First-principles data

Formula	Space group	System	Theory	Remark	Result
ZnAl	R-3m, no. 166	-	WC	-	D(E) averaged from about 0.2 eV below to about 0.2 eV above EF 0.311 states/eV per atom; avg. Fermi velocity vF 14.56 10⁵ m/s
PtTe	R-3m, no. 166	phosphorus on the tellurium site (P_Te), 7.14% P doping, +1% biaxial strain in the (0001) plane	optB88-vdW	-	D(E) averaged from about 0.4 eV below to about 0.4 eV above EF 0.481 states/eV per atom
rutile GeO2	P42/mnm	(110) surface, 6.3 Å film	PBEsol	-	valence band maximum below the vacuum level 8.08 eV
Zn4SSeTe2	#156	B substituting for Zn (next to 1 S and 3 Te), 1 of 16 replaced	PBEsol	doubtful: the moment doesn't fit the electron count, so bands are partly filled on this k-mesh	total magnetic moment per cell 0.555 μ_B; maximum atom-resolved spin moment 0.116 μ_B